Calculated properties

gas-phase dissociation n-Si4H10⁺ → SiH3SiH2SiH2SiH2⁺ (rearranged) + H, parent molecule: tetrasilane / ωB97M-V//ωB97X-D3(BJ) (remark: not checked against measurements) / dissociation energy at 0 K 1.36 eV
intermediate minimum on the potential energy surface for the gas-phase ligand exchange Rh(CH2CHCH2)(CO)2 + SiH2Cl2 → RhCl(CO)2 + SiH2ClCH2CHCH2, singlet spin state, its reacting bonds limited to the old rhodium–carbon and the new rhodium–chlorine / r2SCAN-D4//ωB97X-D3(BJ) (remark: not checked against measurements) / enthalpy at 298 K relative to the separated reactants 15.2 kJ/mol
2H-aluminum nitride, Be–vacancy complex (Be_Al–V_Al), spin-polarized, total moment 1 μB at charge state +1 and 0 μB at charge state 0, not the lowest-energy structure but a metastable one at charge state +1 / hybrid DFT (HSE06) (remark: the same atoms are lower as another defect; may be a broken-symmetry spin state; the spin is unsure) / mass-weighted displacement ΔQ between the charge states (+1/0) 1.90 amu^½ Å / largest displacement of an atom between the charge states (+1/0) 0.42 Å
amorphous In-Ga-Zn-O (In:Ga:Zn = 1:1:2), In atom (neighbours O at 2.08, 2.09, 2.23 and 2.37 Å; H at 1.73 Å; nearest metal Zn at 2.87 Å; 1.73 Å from the defect) at an O vacancy holding two H (charge 0; as two H on metals; the missing O was bonded to 1 In and 3 Zn; nearest metals Zn at 1.8 Å, In at 2.1 Å, Zn at 2.1 Å, Zn at 2.6 Å and Zn at 3.5 Å) / DFT (r2SCAN) (remark: such values missed their lab check, which had only other elements; a learned potential made the glass) / quadrupole coupling C_Q of ¹¹⁵In -341 MHz / field-gradient asymmetry η 0.72
solid Ga2(NHtBu)2H4, molecular crystal, space group Pccn, 4 formula units per primitive cell / rev-vdW-DF2 / mean Ga-N bond length 2.019 Å / shortest intermolecular H-H contact 1.98 Å / shortest intermolecular C-C contact 3.45 Å / shortest intermolecular C-H contact 3.00 Å / shortest intermolecular Ga-C contact 4.25 Å
Al5W [P6322], interstitial W / LAK + defect scattering theory (remark: not checked against measurements; only the initial slope, as a whole at.% may add far less; a host atom left its site as it relaxed; may depend on the cell's size) / residual resistivity in the dilute limit (averaged over directions) 66.3 μΩ cm per at.%
pyridine adsorbed on bare amorphous InGaZnO4, molecular adsorption, coverage 0.86 nm⁻² / r2SCAN+rVV10 (remark: one small patch, and a learned potential made the glass) / shortest bond from adsorbate N to surface Zn 2.02 Å / largest change in C-N bond length on adsorption 0.011 Å
substitutional fluorine impurity (F_O) in an amorphous oxide of Ga and Zn in the atomic ratio 1:1, charge -1, as a fluoride ion, with two electrons trapped near it, with F bonded to Ga at 1.89 Å, Zn at 2.29 Å / DFT (r2SCAN) (remark: a learned potential made the glass) / highest harmonic wavenumber of the defect's atoms, with the host held 398 cm-1 / Bader charge of that F -0.80 e
clean (111) surface of copper, O atom (bonded to H and C, and to Cu of the surface; donating an H bond to O) of intact adsorbed hexafluoroacetylacetone (enol), adsorbate coverage of 1.14 per nm² / r2SCAN+rVV10 / bond length O-H 0.99 Å / bond length O-C 1.44 Å / bond length O-Cu (to the surface) 2.10 Å / hydrogen-bond length from H to its acceptor (donated to O) 1.74 Å / height above the adsorbate-free surface's top heavy atom 2.0 Å
Ti(CH3)Cp adsorbed on Si-terminated TiSi(210) (axes b < c < a) / RPBE//rev-vdW-DF2 (remark: the same calculation in rev-vdW-DF2 missed its lab check) / formation energy (against Ti(s), CH4(g) and H2(g)) 5.80 eV
fluorinated (0001) surface of wurtzite ZnO (initial bridging F coverage 5.6 nm⁻²) at an adsorbed HF coverage of 3.7 nm⁻², cell area 1.08 nm² / HSE06//r2SCAN+rVV10 (remark: a rebuilt layer, which a real surface needn't reach; the polar slab has an unscreened field) / highest occupied level of the slab's upper half (relative to vacuum) -6.72 eV / lowest unoccupied level of the slab's upper half (relative to vacuum) -3.75 eV
BC on the Si-terminated (111) surface of NiSi2 / rev-vdW-DF2 / net Bader charge on the adsorbate -1.80 e / work function change on adsorption (one adsorbate per 1.15 nm²) 0.06 eV / highest harmonic wavenumber of the adsorbate 1322 cm-1
clean NiSi(010) (Pnma setting, b the shortest axis), O atom (bonded to C) of intact adsorbed CO2, adsorbate coverage of 0.89 per nm² / r2SCAN ΔSCF on r2SCAN+rVV10 geometries (remark: its lab check passed, but had no case like this; the thin slab distorts; the surface is metastable, as it has a lower form) / core-level O 1s binding energy (from the Fermi level, calibrated to one measured line) 530.58 eV
amorphous In-Zn-O with In:Zn = 1:3, O atom (bonded to 1 In and 3 Zn at 1.91 to 2.16 Å) (the highest in coupling of 3 such), pristine structure from quench run 4 / HSE06 on r2SCAN geometries (remark: such values missed their lab check; a learned potential made the glass) / quadrupole coupling C_Q of ¹⁷O 3.02 MHz
a shorted capacitor of wurtzite Zn0.67Mg0.33O (0001) between Nb-ended NbN(111) electrodes, 8 cation planes thick, ordered alloy with zigzag chains of the rarer cation, rock-salt NbN strained to fit the film, single domain / PBEsol on r2SCAN+rVV10 geometries (remark: the same calculation in r2SCAN+rVV10 missed its lab check; an interface reacted; carriers spilled into the film in r2SCAN+rVV10, so barriers and fields reflect a pinned band edge, not the interface; includes any change in the interface's bonding) / change in the electron barrier on polarization switching (pointing away from the electrode minus toward it) 0.65 eV
S on Pd's site in free-standing monolayer PdS2 (pentagonal) / r2SCAN+rVV10 + SOC (remark: such values missed their lab check) / transition level above valence band (+1/0) -0.33 eV / transition level below conduction band (+1/0) 1.74 eV / transition level relative to the vacuum level (+1/0) -6.07 eV / transition level above valence band (0/-1) 1.93 eV / transition level below conduction band (0/-1) -0.51 eV / transition level relative to the vacuum level (0/-1) -3.82 eV
amorphous In-Ga-Zn-O (In:Ga:Zn = 1:1:4), O atom (bonded to 2 Ga and 1 Zn; 3.11 Å from the defect) at interstitial H (charge -1; as H on metal; nearest metals Zn at 1.6 Å, Zn at 1.8 Å, In at 2.9 Å, Zn at 3.0 Å and In at 3.3 Å) / HSE06 on r2SCAN geometries (remark: such values missed their lab check; a learned potential made the glass; usually not the lowest form at this charge) / quadrupole coupling C_Q of ¹⁷O 4.92 MHz
(100)-oriented HfF4 surface, ligand transfer F* + AlCl(CH3)2 → CH3* + AlFCl(CH3), which hands CH3 to a top Hf atom (originally bonded to 6 F), cell area 1.52 nm² / rev-vdW-DF2//r2SCAN+rVV10 (remark: not checked against measurements) / adsorption energy before reaction (negative if bound) -1.45 eV / reaction energy (from the separated reactants to the separated products) 0.37 eV / reaction energy (from the separated reactants to the adsorbed products, before desorption) -1.15 eV / desorption energy of the gaseous product 1.53 eV
polar orthorhombic (Pca21) HfO2 with In on 3.12% of the cation sites and Ta on 3.12% of the cation sites, stress-free, single Hf30InTaO64 special quasirandom structure, lowest-barrier path found without constraints for polarization reversal in 32 formula units / HSE06 on r2SCAN+rVV10 geometries / calculated band gap (at the transition state) 5.4 eV
amorphous In-Ga-Zn-O (In:Ga:Zn = 2:1:3), Zn atom (bonded to 4 O at 1.95 to 2.06 Å) (the lower in coupling of 2 such), pristine structure from quench run 1 / HSE06 on r2SCAN geometries (remark: such values missed their lab check; a learned potential made the glass) / quadrupole coupling C_Q of ⁶⁷Zn 16.1 MHz
gaseous PH2(SMe) / PBE0-D3(BJ) / P-H distance (centre to ligand) 1.423 Å / P-S distance (centre to ligand) 2.095 Å / intrinsic atomic orbital charge on the central P 0.14 e / Bader charge on the central P 1.38 e
cobalt monosilicide [P213, no. 198], bound O–vacancy pair, with the vacancy on the Co site,, O adjacent to 2 Si and 1 Co / RPBE on rescaled r2SCAN geometries (remark: not checked against measurements) / binding energy of interstitial O to the vacancy (positive if they attract, without zero-point energy) 1.63 eV / binding energy of interstitial O to the vacancy (positive if they attract, with zero-point energy from r2SCAN) 1.65 eV
the reaction HCHO* → CH2* + O* on Si-terminated CoSi2(111) precovered with 16.1 Si per nm², 1.12 nm² cell / rev-vdW-DF2 (remark: not checked against measurements) / reaction energy (each species adsorbed separately) 0.25 eV
neutral Mn atom interacting with a neutral Nb atom in vacuum, lowest electronic state found, head-on collision, vs. center-of-mass energy / scalar-relativistic r2SCAN (remark: not checked against measurements) / distance of closest approach (at 1000 eV) 0.590 Å / distance of closest approach (at 3000 eV) 0.4089 Å